Q: What does PBEsol ΔSCF on r2SCAN+rVV10 geometries give for a surface Ti atom (bonded to 5 O, and to F of the adsorbate; 0.6 Å below the adsorbate-free surface's top heavy atom) beside reacted ClF3 (split into ClF2 (on O) and F (on Ti)) on clean (101) face of TiO$_{2}$ in the anatase structure (surface coverage 0.86 nm⁻²) (remark: its lab check passed, but had no case like this; its calibration, in a metal, may not carry over; other products may be lower; less sure, as electrons probably drifted into a level that the hole pulls down; less sure for a transition metal in a compound)?
A: The BE(Ti 2p3/2) relative to E$_{vac}$ of the surface prior to adsorption (single-line experimental calibration) is 463.28 eV.